Simulation summary

When Ba on Hf's site next to Ta on Hf's site in monoclinic HfO2 [P21/c] (charge -1) is calculated with r2SCAN meta-GGA, the Bader charge of one O atom 1.3 Å from the defect center is -1.24 e, the Bader charge of one O atom 1.5 Å from the defect center is -1.22 e, the Bader charge of one O atom 2.4 Å from the defect center is -1.26 e, the Bader charge of one O atom 2.6 Å from the defect center is -1.35 e, the Bader charge of one O atom 2.9 Å from the defect center is -1.27 e and the Bader charge of one O atom 3.0 Å from the defect center is -1.33 e.
We ran r2SCAN on r2SCAN+rVV10 geometries on a surface O atom (bonded to 2 H and 2 La; donating an H bond to F, donating an H bond to O; 0.2 Å above the adsorbate-free surface's top heavy atom) beside the adsorbed product of the step O-H* + WF6 → O-WF5* + HF on hydroxylated hexagonal La2O3(0001) (10.0 OH/nm²) (coverage 0.83 per nm²) (remark: one of several forms of this termination; the surface is metastable, as it has a lower form; the product may have lower forms) and found that its net Bader charge of the oxygen atom in the ground state is -1.39 e.
We ran r2SCAN on r2SCAN+rVV10 geometries on a surface O atom (bonded to Ge, and to Si of the adsorbate; level with the adsorbate-free surface's top heavy atom) beside the adsorbed product of the step O-H* + SiH2(NEt2)2 → O-SiH2(NEt2)* + HNEt2 on OH- and H-passivated Ge(100)-2×1 (one of each per dimer, OH lining one side of the row and H the other) (coverage 0.78 per nm²) (remark: the product may have lower forms) and found that its net Bader charge of the oxygen atom in the ground state is -1.45 e and its Bader charge on core-ionised O, counting the hole's positive charge is -0.86 e.
We ran r2SCAN on r2SCAN+rVV10 geometries on a surface O atom (bonded to H and Si, and to Co of the adsorbate; level with the adsorbate-free surface's top heavy atom) beside the adsorbed product of the step O-H* + Co(iPr-amd)2 → O-Co(iPr-amd)* + HiPr-amd (iPr-amd = N,N'-diisopropylacetamidinato) on α-cristobalite SiO2(101) with 4.9 single silanols per nm² (coverage 0.61 per nm²) (remark: the product may have lower forms) and found that its net Bader charge of the oxygen atom in the ground state is -1.46 e and its Bader charge on core-ionised O, counting the hole's positive charge is -0.90 e.
We ran r2SCAN meta-GGA on a boron-on-silicon substitution complexed with a lanthanum-on-hafnium substitution in tetragonal hafnium silicate [I4_1/amd] (charge 0, atom: O with 1 O at 1.54 Å, 1 B at 1.58 Å, 1 Hf at 2.21 Å and 1 La at 2.63 Å, 1.6 Å from the defect) and found that its net Bader charge on O in the ground state is -0.79 e.
When a calcium-on-yttrium substitution complexed with a zirconium-on-yttrium substitution in bixbyite yttrium oxide (charge 0, on the Y site with 6 O at 2.28 Å and the Y site with 6 O at 2.25 to 2.33 Å) is calculated with r2SCAN meta-GGA, the mean Bader charge per atom for 2 O atoms lying 1.4 Å from the defect center is -1.42 e, the Bader charge of one O atom 2.8 Å from the defect center is -1.46 e, the mean Bader charge per atom for 2 O atoms lying 2.9 Å from the defect center is -1.44 e, the Bader charge of one Y atom 3.0 Å from the defect center is 2.20 e, the Bader charge of one O atom 3.1 Å from the defect center is -1.46 e and the Bader charge of one O atom 3.2 Å from the defect center is -1.44 e.
We ran r2SCAN meta-GGA on La on Al's site next to interstitial O in alpha-Al2O3 [R-3c] (charge 0) and found that its Bader charge of one O atom 1.2 Å from the defect center is -0.79 e, its Bader charge of one O atom 1.7 Å from the defect center is -0.90 e, its Bader charge of one O atom 1.9 Å from the defect center is -1.58 e, its Bader charge of one O atom 2.2 Å from the defect center is -1.62 e, its Bader charge of one O atom 2.5 Å from the defect center is -1.58 e and its Bader charge of one O atom 2.6 Å from the defect center is -1.66 e.
We ran r2SCAN on r2SCAN+rVV10 geometries on an O atom (in OH; bonded to H, and to As of the surface; donating an H bond to O) of reacted H2O2 (split into OH (on As) and OH (on Ga)) on clean In0.5Ga0.5As(110) surface (coverage 0.69 per nm²) (remark: the alloy is an ordered stand-in; other products may be lower) and found that its net Bader charge of the oxygen atom in the ground state is -1.21 e, its Bader charge on core-ionised O, counting the hole's positive charge is -0.76 e and its adsorbate's uptake of Bader electrons in response to core ionisation (overstates the charge transfer) is 0.45.
When an O atom (bonded to C, and to Ti of the surface; accepting an H bond from O) of intact adsorbed hexafluoroacetylacetone (enol) on (111) face of TiN with NH filling all positions of the missing next nitrogen layer (coverage 1.08 per nm²) is calculated with r2SCAN on r2SCAN+rVV10 geometries (remark: an idealized termination; a bond of the surface opens), the net Bader charge of the oxygen atom in the ground state is -1.12 e, the Bader charge on core-ionised O, counting the hole's positive charge is -0.68 e and the adsorbate's uptake of Bader electrons in response to core ionisation (overstates the charge transfer) is 0.48.
We ran r2SCAN meta-GGA on a copper-on-gallium substitution complexed with an oxygen-on-arsenic substitution in zinc-blende gallium arsenide [F-43m] (charge -1, atom: O with 3 Ga at 2.01 Å, part of the defect) and found that its net Bader charge on O in the ground state is -1.16 e.
When a fluorine-on-oxygen substitution complexed with a vacancy on the silicon sublattice in zircon-type ZrSiO4 (charge -3, atom: O with 2 Zr at 1.93 to 1.99 Å, 1.8 Å from the defect) is calculated with r2SCAN meta-GGA, the net Bader charge on O in the ground state is -1.15 e and the O Bader charge variation ΔQ with respect to the perfect lattice is 0.33 e.
When a surface O atom (bonded to Zn, and to Si of the adsorbate; accepting an H bond from O; 0.1 Å below the adsorbate-free surface's top heavy atom) beside the adsorbed product of the step O-H* + SiH(NMe2)3 → O-SiH(NMe2)2* + HNMe2 on hydroxylated wurtzite ZnO(10-10) (OH_t 3.0 nm⁻², OH_br 3.0 nm⁻², H2O 3.0 nm⁻²) (coverage 0.75 per nm²) is calculated with r2SCAN on r2SCAN+rVV10 geometries (remark: the product may have lower forms), the net Bader charge of the oxygen atom in the ground state is -1.50 e and the Bader charge on core-ionised O, counting the hole's positive charge is -0.88 e.
When a surface O atom (bonded to 2 Ti, and to Ti of the adsorbate; 1.1 Å below the adsorbate-free surface's top heavy atom) beside the adsorbed product of the step O-TiBr3* + H2O → O-TiBr2(OH)* + HBr (earlier: TiBr4 binds at O-H and loses Br as HBr) on hydroxylated (001) surface of anatase TiO2 with 4.7 terminal OH groups per nm² (coverage 0.78 per nm²) is calculated with r2SCAN on r2SCAN+rVV10 geometries (remark: the real surface's full reconstruction is left out; the product may have lower forms), the net Bader charge of the oxygen atom in the ground state is -1.15 e and the Bader charge on core-ionised O, counting the hole's positive charge is -0.75 e.
We ran r2SCAN meta-GGA on an extra O atom in amorphous Hf41Si11N48 (in one cell, at the most stable site, with nearby atoms Hf 2.05, Hf 2.05, Hf 2.18 Å away) (remark: a most stable site has a host atom moved to another place, and a lower one may have been missed; a learned potential made the glass) and found that its atoms-in-molecules (AIM) net charge on the O atom is -1.35 e, its estimated partial volume per O atom is -2.6 Å³ and its largest displacement of any host atom (here N) is 3.12 Å.
We ran r2SCAN on r2SCAN+rVV10 geometries on a surface O atom (bonded to H and 2 Ga; 0.1 Å below the adsorbate-free surface's top heavy atom) beside reacted AsH3 (split into AsH2 (on Ga) and H (on O)) on β-Ga2O3 (010) surface without adsorbates (coverage 0.73 per nm²) (remark: the surface is metastable, as it has a lower form; other products may be lower) and found that its net Bader charge of the oxygen atom in the ground state is -1.27 e and its Bader charge on core-ionised O, counting the hole's positive charge is -0.82 e.
When an O atom (bonded to C, and to Si of the surface) of intact adsorbed acetic acid on bare 4H-SiC(11-20) (coverage 0.93 per nm²) is calculated with r2SCAN on r2SCAN+rVV10 geometries (remark: at best metastable, as a reacted form is lower), the net Bader charge of the oxygen atom in the ground state is -1.38 e, the Bader charge on core-ionised O, counting the hole's positive charge is -0.79 e and the adsorbate's uptake of Bader electrons in response to core ionisation (overstates the charge transfer) is 0.35.
When an yttrium-on-germanium substitution in alpha-quartz germanium dioxide [P3_121] (charge -1, atom: O with 1 Ge at 1.70 Å and 1 Y at 2.11 Å, 2.1 Å from the defect) is calculated with r2SCAN meta-GGA, the net Bader charge on O in the ground state is -1.29 e and the O Bader charge variation ΔQ with respect to the perfect lattice is -0.03 e.
We ran r2SCAN on r2SCAN+rVV10 geometries on an O atom (in OH; bonded to H, and to C of the surface) of reacted atomic O (turned into OH (with H from the slab, on C)) on diamond(111), with one H on each top C atom (coverage 1.14 per nm²) (remark: other products may be lower) and found that its net Bader charge of the oxygen atom in the ground state is -1.19 e, its Bader charge on core-ionised O, counting the hole's positive charge is -0.72 e and its adsorbate's uptake of Bader electrons in response to core ionisation (overstates the charge transfer) is 0.34.
When O trapped at a vacancy of Nb in NbB2 [P6/mmm] (O next to 2 B) is calculated with r2SCAN meta-GGA (remark: the real crystal is probably full of vacancies, unlike this ideal one), the QTAIM atomic charge q(O) is -1.66 e and the O Bader volume is 9.8 Å³.
When Si on In's site next to Ti on In's site in bixbyite In2O3 [Ia-3] (charge +2, on the In site with 6 O at 2.13 to 2.23 Å) is calculated with r2SCAN meta-GGA, the Bader charge of one O atom 2.9 Å from the defect center is -1.28 e, the Bader charge of one In atom 2.9 Å from the defect center is 1.94 e, the Bader charge of one In atom 3.1 Å from the defect center is 1.94 e, the Bader charge of one O atom 3.2 Å from the defect center is -1.49 e, the Bader charge of one O atom 3.5 Å from the defect center is -1.24 e and the Bader charge of one In atom 4.1 Å from the defect center is 1.92 e.
When a surface O atom (bonded to H and 2 Zr, and to Zr of the adsorbate; level with the adsorbate-free surface's top heavy atom) beside the adsorbed product of the step O-H* + Zr(NMe2)4 → O-Zr(NMe2)3* + HNMe2 on (001)-oriented monoclinic ZrO2 after surface hydroxylation (7.5 × 10¹⁴ OH/cm² in bridging sites) (coverage 0.93 per nm²) is calculated with r2SCAN on r2SCAN+rVV10 geometries (remark: the product may have lower forms), the net Bader charge of the oxygen atom in the ground state is -1.34 e and the Bader charge on core-ionised O, counting the hole's positive charge is -0.84 e.